| compound | space group | case | method | remark | surface energy [J m⁻²] |
|---|---|---|---|---|---|
| tetragonal RbNaO | P4/nmm, no. 129 | (100) facet, 4.0 Å film | SCAN | doubtful: it includes the strain energy of another functional's geometry | 0.24 |
| orthorhombic LaPt2Ge | Pnma, no. 62 | (001) facet, 8.8 Å film | r²SCAN | - | 1.21 |
| monoclinic In2B2As3Sb | Cm, no. 8 | (010) facet, 9.3 Å film | r²SCAN | - | 0.28 |
| hexagonal Sc2ZnAl3 | P63/mmc, no. 194 | (10-10) facet, 4.6 Å film | MACE-MPA-0 (machine-learned potential) | - | 1.28 |
| monoclinic Ba4PtP | C2/c, no. 15 | (001) facet, 6.3 Å film | GGA-PBEsol | - | 0.30 |
| Heusler ZrCo2Al | - | (110) facet, 4.2 Å film | GGA-PBEsol | - | 1.96 |
| cubic BaCuAs | P213, no. 198 | (001) facet, 13.2 Å film | GGA-PBEsol | - | 0.69 |
| monoclinic Ir2In5 | C2/c, no. 15 | (001) facet, 3.8 Å film | r²SCAN+SOC | doubtful: it includes the strain energy of another functional's geometry | 0.97 |
| AuO | P21/c | (110) surface, 14.0 Å film | HSE | doubtful: it includes the strain energy of another functional's geometry | 1.11 |
| monoclinic Rb2Cu2ZrS4 | C2/m, no. 12 | (010) facet, 3.8 Å film | r²SCAN | - | 0.27 |
| YGe3 | Cmcm | (100) surface, 10.0 Å film | PET-OMat-S (machine-learned potential) | - | 1.02 |
| monoclinic SnGeO4 | C2/m, no. 12 | (001) facet, 22.3 Å film | r²SCAN+D3(BJ) | - | 0.76 |
| orthorhombic Al5P2AsSb2 | Imm2, no. 44 | (100) facet, 8.2 Å film | MS2 | doubtful: it includes the strain energy of another functional's geometry | 0.78 |
| tetragonal Sr2MnTeO6 | I4/m, no. 87 | (100) facet, 5.6 Å film | r²SCAN+rVV10 | not the ground state | 0.94 |
| TiTaNbIr | F-43m | (110) surface, 6.7 Å film | MS-B86bl | doubtful: it includes the strain energy of another functional's geometry | 2.59 |
| rhombohedral Ga2AlB2As5 | R3m, no. 160 | (11-20) facet, 7.5 Å film | r²SCAN | - | 0.57 |